GaAs:Be,Se ([Be] = 10^19.8 cm⁻³, [Se] = 10^19.5 cm⁻³) grown at 900 °C with anion share 0.5 by VASP (PBEsol) => log₁₀(p/cm⁻³) 19.50, log₁₀(compensating charge density/cm⁻³) 19.34, thermodynamic supersaturation -0.130 eV
Ge grown at 900 °C and doped with Ga to 10^20.25 cm⁻³ by VASP (PBEsol with hybrid band edges) => log₁₀(p/cm⁻³) 20.25